Calculated properties

Formula, Symmetry, System, Method, Density of states N(E) averaged over approximately E_F ± 0.4 eV [states/eV per atom]
ordered Sn0.5Si2.5Ge2C, "P1, #1", "neutral Ge vacancy (VGe) (site 2 of 4), 24-site supercell", HSE, 0.158